When gaseous NiO (name: nickel monoxide) is calculated with ωB97X-D3(BJ), the zero-point energy correction is 0.056 eV and the vibrational wavenumber in the harmonic approximation is 906 cm⁻¹.
When the aqueous equilibrium [RuO(H2O)5]²⁺ + HF ⇌ [RuF(OH)(H2O)4]²⁺ + H2O is calculated with LC-ωPBE-D3(BJ)/SMD//B3LYP-D4 with no outer waters (remark: not checked against measurements, and ωB97M-V/SMD's mean absolute error on binding constants is 8.1 log units), the log Keq at 25 °C is -0.9.
We ran RPBE on r²SCAN geometries on Ta_Ag at the (111) CTB in silver in Fm3̄m, no. 225 (remark: not checked against measurements) and found that its ΔE_seg (site adjacent to the fault plane, nearest position, negative = segregation favored) is 0.049 eV and its segregation energy at the lowest-energy site near the fault (negative = bound) is 0.006 eV.
When Si diffusion by exchange with a vacancy in titanium carbide in Fm3̄m, no. 225 (substitutional on the C site, paired with V_C) is calculated with optB86b-vdW on r²SCAN geometries (remark: not checked against measurements; activation energies built on it missed their lab check), the migration barrier in all three dimensions is 2.25 eV and the energy of the highest solute–vacancy exchange transition state above the lowest-energy solute–vacancy pair is 1.57 eV.